Computed values

- SeS5 (space group C2): DFT-LDA (remark: doubtful: the cell and its end members may not have kept one structure) alloy formation energy referenced to the P3221 phases of selenium and sulfur 14.16 meV/atom